[ωB97X-D3(BJ)] the gas-phase oxidative addition Ir(hfac)(CO)2 + N2H4 → Ir(hfac)(NH2)2(CO)2, hfac: hexafluoroacetylacetonate (remark: spin-contaminated): molar activation entropy from infinitely separated reactants along the singlet reaction path at 1 bar and 298 K = -164.3 J/(mol K), ΔZPE‡ (singlet, relative to separated reactants) = -5.5 kJ/mol